{"compound": "ordered ScTa0.5Nb0.5O4", "space_group": "P2, no. 3", "method": "SevenNet-0 (machine-learned potential)", "formation energy per atom [eV atom⁻¹]": -3.1}